* LuInGa2N4 [P3m1], on the lattice of ScInGa2N4: HSE06 theoretical minimum vertical band gap 2.089 eV
* HfSiC2 [P3m1], +1% uniaxial strain along [0001]: MN12-SX theoretical minimum vertical band gap 2.036 eV
* Hf5AlN4 [I4/m], at 6 GPa: r2SCAN frequency of the lowest Γ-point optical mode (negative values denote imaginary frequencies) 74.92 1/cm
* BaLaIr [P3m1]: r2SCAN mass density 6.639 g cm⁻³, mean nearest-neighbour distance 2.920 angstrom, cell parameter a 4.329 angstrom, length of lattice vector c 7.220 angstrom, average distance from the Ba site to its 3 nearest neighbors 3.129 angstrom
* ZrNiP [P6_3/mmc]: PBEsol formation energy -1.25 eV/atom
* Au2AgZn [P4/mmm], at 12 GPa: HISS frequency of the lowest Γ-point optical mode (negative values denote imaginary frequencies) 80.14 1/cm
* ScCo2Cd [C2/m]: r2SCAN average volume per atom 15.2 Å^3/atom
* Fe2PtPd [P4/mmm], +0.8% biaxial strain in the (001) plane: TPSS magnetic moment per atom 1.70 μ_B/atom
* Co4Sb3AsS4 [P1]: optB88-vdW+U (remark: doubtful) hole effective mass mh* harmonically averaged over directions 0.358 m_e
* Ba3Ti2O6 [I4/mmm]: PBEsol formation energy -2.94 eV/atom
* K2NaYI6 [R3]: PET-MAD-S 1.6 (machine-learned potential) average volume per atom 43.4 Å^3/atom
* TaNbWZn [I4/mmm]: PBEsol average volume per atom 16.1 Å^3/atom